bcc sulfur hexafluoride (space group Im-3m), at 2 GPa
functional: HSE06+D3
average nearest-neighbor distance: 1.559 angstrom
minimum first-shell distance around F: 1.559 angstrom
longest F–neighbour distance in the first coordination sphere: 1.559 angstrom